crystal	symmetry	system	method	remark	m_e* [m_0]
ordered Zr0.75Ti0.25O2	I-42m	biaxially strained by -0.8% in the (001) plane	HSE06	doubtful	2.75
BiAgCs2Br6 double perovskite	-	external pressure of 1.5 GPa	r2SCAN+D3(BJ)	-	0.29